We ran HSE06-D3(BJ)//r2SCAN+rVV10 on tetrakis(tert-butoxo)hafnium adsorbed on a full inhibitor layer of aniline (bound by aniline + OH* → C6H6N* + H2O; 4.2 per nm²) on non-crystalline HfO2 with 6.7 surface OH groups per square nanometer (1.19 nm² of surface per supercell) (remark: not checked against measurements; crowded by its periodic images; one patch of a glass that a learned potential made) and found that its molecular adsorption energy (negative if bound) is -1.08 eV.

We ran HSE06 ΔSCF on r2SCAN+rVV10 geometries on a surface Si atom (bonded to 3 Si, and to S of the adsorbate; 0.4 Å below the adsorbate-free surface's top heavy atom) beside intact adsorbed COS on bare Si(100) p(2×2) surface with tilted dimers (θ = 0.85 nm⁻²) (remark: its lab check passed, but had no case like this; partly dissociated, with a bond stretched by over 18%) and found that its core-level Si 2p3/2 binding energy (from the vacuum level of the adsorbate-free surface, calibrated to one measured line) is 104.51 eV and its core-level Si 2p3/2 binding-energy shift (relative to the substrate's own line) is 0.22 eV.

When the gas-phase dissociative ionization e⁻ + RuI2(CO)3 → RuI(CO)3⁺ + I + 2 e⁻ is calculated with ωB97M-V//ωB97X-D3(BJ) (remark: not checked against measurements), the thermochemical threshold energy at 0 K is 9.81 eV.

When an O atom (neighbours Zn at 1.93 Å (which has 4 O), Zn at 2.02 Å (4 O), Zn at 2.04 Å (4 O), Zn at 2.20 Å (4 O); H at 2.30 Å; 2.3 Å from the defect) with the most spin in its sphere at an O vacancy holding two H (charge +1; as two H on metals; the missing O was bonded to 4 Zn; nearest metals Zn at 1.7 Å, Zn at 2.0 Å, Zn at 2.5 Å, Zn at 3.2 Å and Zn at 3.5 Å) in amorphous In-Zn-O with In:Zn = 1:3 is calculated with r²SCAN (remark: a learned potential made the glass; the structure isn't a minimum in HSE06; this form is never the stable one in HSE06), the isotropic ¹⁷O hyperfine coupling is -36.0 MHz, the principal ¹⁷O hyperfine value (smallest in size) is -1.0 MHz, the principal ¹⁷O hyperfine value (middle in size) is -2.0 MHz and the principal ¹⁷O hyperfine value (largest in size) is -104 MHz.

We ran r2SCAN+rVV10 on the (100) boundary between ferroelectric domains with polarizations 180° apart in tetragonal KNbO3 (at -3% biaxial strain perpendicular to the polar axis) (remark: not checked against measurements) and found that its calculated band gap (of a single domain, on the supercell's k-mesh) is 2.2 eV, its calculated band gap (with the walls, on the supercell's k-mesh) is 2.2 eV, its valence band edge relative to a single domain's is 0.00 eV and its conduction band edge relative to a single domain's is -0.01 eV.

We ran r2SCAN molecular dynamics on one impact of a neutral 5 eV H atom on single layer of MoS2 (normal impact, aim point at in-plane distances of 1.44 and 1.89 Å from two outermost-layer S atoms, sample at 0 K, depths referenced to the topmost host atom, negative outward) (remark: one trajectory, not a mean) and found that its distance from the projectile to its nearest atom (at 12.7 fs) is 1.54 Å, its distance from the projectile to its nearest atom (at 16.8 fs) is 1.79 Å, its distance from the projectile to its nearest atom (at 21.1 fs) is 1.40 Å, its distance from the projectile to its nearest atom (at 27.1 fs) is 2.15 Å and its distance from the projectile to its nearest atom (at 31.2 fs) is 3.19 Å.

We ran r²SCAN on Cl at the grain boundary of a Σ5 (001) twist bicrystal of fcc Cu (taking the place of copper atoms, 3.13 solute atoms per square nanometre) (remark: the solute changed the boundary's structure) and found that its shortest Cl-Cu distance is 2.31 Å, its Bader charge of the Cl solute is -0.61 e and its expansion normal to the boundary, relative to the clean one is 0.15 Å.

When gaseous SeH(SMe)⁻ (doublet, anion of: hydrido(methanethiolato)selenium) is calculated with ωB97X-D3(BJ), the zero-point energy is 1.213 eV, the lowest harmonic wavenumber is 97 cm-1 and the highest harmonic wavenumber is 3111 cm-1.

When the gas-phase reaction Si(NMe2)3(NEt2) → SiH(NMe2)3 + EtN=CHMe is calculated with transition-state theory on CCSD(T)//PBE0-D3(BJ) (remark: not checked against measurements), the log10 of the high-pressure rate constant in s⁻¹ (200 °C) is -22.0, the log10 of the high-pressure rate constant in s⁻¹ (300 °C) is -15.9 and the log10 of the high-pressure rate constant in s⁻¹ (400 °C) is -11.6.

When a Si atom (in C3H9Si; bonded to 3 C, and to O of the surface) of the adsorbed product of the step SiMe3(NMe2) → SiMe3* + NMe2* on bare MgO(100) surface (θ = 0.71 nm⁻²) is calculated with PBEsol ΔSCF on r2SCAN+rVV10 geometries (remark: its lab check passed, but had no case like this; the product may have lower forms), the core-level Si 2p3/2 binding energy (from the vacuum level of the adsorbate-free surface, calibrated to one measured line) is 105.27 eV.

We ran r2SCAN on HSE06 geometries on a pair made of an O dopant on a N site and a N monovacancy (ON–VN) in β-Si3N4 (charge +1, spin 1/2, on the N site with 3 Si at a mean 1.73 Å and the N site with 3 Si at a mean 1.74 Å, about Cs symmetry, nucleus: Si with 3 N at 1.71 Å, 2.51 Å from the atom with the most spin) (remark: this charge is never the stable one) and found that its net spin on the atom (in its Voronoi cell) is 0.218 electrons.

We ran r2SCAN+rVV10 on wurtzite Al0.75Sc0.25N with substitutional Mg (2.08% of cations) and substitutional O (2.08% of anions) (unstressed, disorder represented by a single Al35Sc12MgN47O quasirandom cell) and found that its density is 3.356 g/cm³, its effective polar phonon frequency (perpendicular to c) is 623 cm-1 and its effective polar phonon frequency (along c) is 511 cm-1.

When the reaction Mo(CO)6 → Mo(CO)5* + CO* (dissociative adsorption) on bare Al(111) surface (slab model with a 1.10 nm² lateral cell) is calculated with transition-state theory on RPBE//r2SCAN+rVV10 (remark: r2SCAN+rVV10 missed its lab check on barriers), the log10 of the rate of crossing the barrier in s⁻¹ (from the gas at 1 Torr, per free site, 100 °C) is -20.9, the log10 of the rate of crossing the barrier in s⁻¹ (from the gas at 1 Torr, per free site, 200 °C) is -16.4, the log10 of the rate of crossing the barrier in s⁻¹ (from the gas at 1 Torr, per free site, 300 °C) is -13.4 and the log10 of the rate of crossing the barrier in s⁻¹ (from the gas at 1 Torr, per free site, 400 °C) is -11.3.

We ran r2SCAN+rVV10 on an N atom (bonded to 2 C and Sn, and to Rh of the surface; one of 2 alike) of intact adsorbed Sn(NMe2)4 on pristine Rh(111) (θ = 1.01 nm⁻²) (remark: partly dissociated, with a bond stretched by over 18%; at best metastable, as a reacted form is lower) and found that its shortest bond length N-C is 1.45 Å, its longest bond length N-C is 1.46 Å, its bond length N-Sn is 2.43 Å, its bond length N-Rh (to the surface) is 2.08 Å and its height above the adsorbate-free surface's top heavy atom is 2.2 Å.

When (1-ethyl-1,4-cyclohexadiene)(ethylbenzene)ruthenium adsorbed on methylated amorphous SiO2 with 2.8 × 10¹⁴ Si-CH3/cm² and 1.4 × 10¹⁴ OH/cm² (SiOCH model) (supercell area 1.45 nm², p_gas = 10 Pa) is calculated with transition-state theory on ωB97M-V//r2SCAN+rVV10 (remark: not checked against measurements; one patch of a glass that a learned potential made; the slab may have a lower form), the log10 of the equilibrium fractional coverage by the intact molecule, ignoring reactions (250 °C) is -5.6.

We ran CCSD(T)//ωB97X-D3(BJ) on the electron-impact fragmentation of CF3OO gas into the positive ion CF3⁺ and the negative ion O2⁻ (parent molecule: trifluoromethylperoxyl radical) (remark: not checked against measurements) and found that its thermochemical threshold energy at 0 K is 10.32 eV.

We ran detailed balance with unit sticking on optB88-vdW//rev-vdW-DF2 on CH3NCH2 adsorbed on Ni-terminated δ-Ni2Si(100) (axes b < a < c) (remark: the same calculation in rev-vdW-DF2 missed its lab check on binding energies) and found that its log10 of the desorption rate constant in s⁻¹ (200 °C) is 1.3, its log10 of the desorption rate constant in s⁻¹ (300 °C) is 3.9 and its log10 of the desorption rate constant in s⁻¹ (400 °C) is 5.7.

We ran transition-state theory on optB88-vdW//r2SCAN+rVV10 on the reaction [C2H3O2]* + Mo(PhEt)2 → [C2H3O2]Mo(PhEt)* + PhEt (Mo(PhEt)2 = bis(ethylbenzene)molybdenum) at a full inhibitor layer of acetic acid (bound by AcOH → C2H3O2* + ½ H2; 5.6 per nm²) on bare TiN(100) surface (supercell area 1.78 nm², p_gas = 10 Pa) (remark: not checked against measurements; a spectator ligand has slipped on or left its metal; an unconfirmed saddle; with estimated vibrations) and found that its log10 of the net rate per site in s⁻¹, ignoring competing reactions (150 °C) is -35.3, its log10 of the net rate per site in s⁻¹, ignoring competing reactions (250 °C) is -28.9 and its log10 of the net rate per site in s⁻¹, ignoring competing reactions (350 °C) is -24.5.

When the decomposition of surface-bound Ni(CH2CHCH2)(CH2CCH2) to surface-bound Ni(CH2CHCH2) and CH2CCH2 on silicon-terminated NiSi2(111) is calculated with harmonic transition-state theory on r2SCAN+rVV10//rev-vdW-DF2 (remark: the same calculation in rev-vdW-DF2 missed its lab check on barriers), the log10 of the forward rate constant in s⁻¹ (200 °C) is 5.9, the log10 of the forward rate constant in s⁻¹ (300 °C) is 7.2, the log10 of the forward rate constant in s⁻¹ (400 °C) is 8.1 and the log10 of the backward rate constant in s⁻¹ (300 °C, per site at unit coverages) is 1.2.

When the etch step (*Ge)2(*SiH)GeH + Br(g) → (*Ge)2(*SiH)Ge• + HBr(g) (Br• taking H) on (100)-oriented Si0.5Ge0.5 with a 2×1 surface whose dimer atoms each carry one H (simulation box with 1.22 nm² in-plane area) is calculated with rev-vdW-DF2//r2SCAN+rVV10 (remark: r2SCAN+rVV10 missed its lab check on barriers; no saddle was found; one random arrangement of the alloy; semilocal DFT tends to lower or remove radicals' barriers), the overall barrier (largest rise from any state to a later one, desorption included) is 0.30 eV.

When gaseous BBr2SiBrCl2 is calculated with ωB97X-D3(BJ), the dipole moment is 0.96 D.

When an O atom (bonded to 3 In and 1 Zn; to 3 In without the defect; 3.36 Å from the defect) at an O vacancy holding one H (charge -1; as H on metal; the missing O was bonded to 4 In; nearest metals In at 1.7 Å, In at 2.2 Å, In at 2.3 Å, In at 2.6 Å and In at 3.7 Å) in amorphous In-Ga-Zn-O (In:Ga:Zn = 5:1:6) is calculated with r²SCAN (remark: not checked against measurements; a learned potential made the glass; it may ionize in a larger cell; metals trap two of the electrons, and in HSE06 such forms are almost never as stable as charge +1; without the cell's charged background, about 0.2 eV higher per unit of positive charge; with the core hole its sign may differ), the initial-state O 1s binding-energy shift (relative to its element's mean in the defect-free film) is -0.39 eV and the initial-state O 1s binding-energy shift (relative to the same atom without the defect) is -0.02 eV.

When the aqueous equilibrium [Au(H2O)2]⁺ + I⁻ ⇌ [AuI(H2O)] + H2O is calculated with ωB97M-V/C-PCM//B3LYP-D4 with no outer waters (remark: the same calculation in ωB97M-V/SMD missed its lab check), the log10 of the binding constant at 25 °C is 19.1.

We ran r²SCAN on a Ga atom (bonded to 4 O; 3.23 Å from the defect) at interstitial H (charge +1; as a hydroxyl; nearest metals Zn at 2.6 Å, Ga at 2.6 Å, Zn at 2.7 Å, In at 2.8 Å and In at 3.2 Å) in amorphous InGaZnO4 (cooled at 3 K/ps) (remark: not checked against measurements; a learned potential made the glass; includes a lasting rearrangement of the glass; without the cell's charged background, about 0.2 eV higher per unit of positive charge; with the core hole its sign may differ) and found that its initial-state Ga 1s binding-energy shift (relative to its element's mean in the defect-free film) is 0.04 eV and its initial-state Ga 1s binding-energy shift (relative to the same atom without the defect) is 0.08 eV.

When rutile-structured TiO2 with Ti-site Hf substitution (6 in 8 f.u.) (one special quasirandom structure, stress-free, monoclinic Cm, axes of the ideal rutile cell ordered a ≤ b) is calculated with r2SCAN+rVV10 (remark: not checked against measurements), the lattice constant a is 4.773 Å, the lattice constant b is 4.773 Å, the lattice constant c is 3.150 Å, the volume per formula unit is 35.88 Å³ and the largest deviation of a cell angle from 90° is 0.3 degrees.

We ran TASK on an O vacancy near the interface in HfO2/SiO2/Si(001) (2.1 Å into the amorphous SiO2 from interface 2, the first interface of SiO2 with HfO2, at a site bonded to 2 Si) (remark: one site in one model; one charge is only metastable; includes a wider rearrangement of the stack; not converged with the cell's size; the same calculation in HSE06 missed its lab check) and found that its transition level above valence band of Si (+2/+1) is -0.04 eV and its transition level above valence band of Si (+1/0) is -0.56 eV.

We ran r2SCAN+rVV10 on a freestanding Hf0.5Zr0.5O2 membrane with (-101) faces and 10 cation layers, derived from the monoclinic P21/c polymorph (plane-by-plane Hf/Zr ordering, uncovered surfaces) (remark: not checked against measurements; the k-mesh can miss a band edge) and found that its ionisation energy (mean of both faces) is 6.90 eV, its electron affinity (mean of both faces) is 2.54 eV and its calculated band gap (counting any surface states) is 4.4 eV.

We ran GGA-PBEsol on titanium atoms randomly occupying aluminum lattice sites in TiAl3 [I4/mmm] (D0₂₂ structure, 3.1 defects per 100 lattice sites, i.e. 4% of the Al sublattice) and found that its root-mean-square displacement of the atoms from their lattice sites is 0.03 Å and its largest principal strain against the perfect crystal at equal volume (in any cell, uncertain by up to 2 points) is 0.5 %.

We ran transition-state theory on optB88-vdW//r2SCAN+rVV10 on the reaction [S]* + HfCl4 → Cl* + [S]HfCl3* at a full inhibitor layer of 1,2-ethanedithiol (bound by ethanedithiol → C2H4* + 2 S* + H2; 2.0 per nm²) on bare W(110) surface (supercell area 1.48 nm², p_gas = 10 Pa) (remark: not checked against measurements; with estimated vibrations) and found that its log10 of the forward rate per site in s⁻¹, ignoring the reverse reaction (250 °C) is 4.1.

When AlCl adsorbed on Mo(110) is calculated with rev-vdW-DF2 (remark: some starts fell apart, so it may be short-lived), the shortest bond from adsorbate Al to surface Mo is 2.63 Å and the Al-Cl bond length within the adsorbate is 2.11 Å.

When an O atom (neighbours Ga at 1.83 Å (which has 4 O), Zn at 1.96 Å (5 O), In at 2.04 Å (4 O); 2.84 Å from the defect) at an O vacancy (charge +1; the missing O was bonded to 2 In, 1 Ga and 1 Zn; nearest metals In at 2.0 Å, In at 2.0 Å, Ga at 2.2 Å, Zn at 2.5 Å and Zn at 3.6 Å) in amorphous In-Ga-Zn-O (In:Ga:Zn = 1:3:2) is calculated with r²SCAN (remark: a learned potential made the glass; this form is never the stable one in HSE06), the net s spin on the atom (in its PAW sphere) is 0.006 electrons and the net p spin on the atom (in its PAW sphere) is 0.056 electrons.

When F_i defect in amorphous In-Ga oxide, cation ratio In:Ga = 2:1 (EF = E_CBM, μ = ½E(F2)) is calculated with HISS (remark: a learned potential made the glass; not checked against measurements), the standard deviation over sites of the formation energy (charge -1) is 0.46 eV.